When Co (β (HCP), P63/mmc) is measured, the mean surface energy is 2.1 J/m². Calculations on the (0001) face of alpha-Co [No. 194] (17.8 Å slab) with MEAM (force field) yield a surface energy of 2.10 J/m^2. With GGA-PBEsol, we obtain for the (11-20) face of magnesium mercury zinc sulfide MgHgZn$_2$S$_4$ [No. 156] (3.9 Å slab) a surface energy of 0.34 J/m^2.